Calculated properties

Calculations on a neutral Zr antisite on the Pd site (Zr(Pd)) in ZrPdSb [No. 62] (calculated in a cell of 24 atoms) with optB88-vdW yield a near-Fermi-level density of states (DOS, window half-width ≈ 0.4 eV) of 0.585 states/eV per atom.

Calculations on the (10-10) surface of SnGe [P63mc] (3.7 Å film, hydrogen-capped) with HSE yield a calculated smallest direct gap of 1.817 eV.

Calculations on ZrIrCuAl [No. 216] with r²SCAN yield a near-Fermi-level density of states (DOS, window half-width ≈ 0.2 eV) of 0.671 states/eV per atom and a ⟨vF⟩ of 3.660 10⁵ m/s.

Calculations on As replacing O (As(O)) in KZn2BO3Br2 [No. 155] (on 1 of 12 sublattice sites) with MACE-MPA-0 (machine-learned potential) yield a substitution energy of 5.4 eV.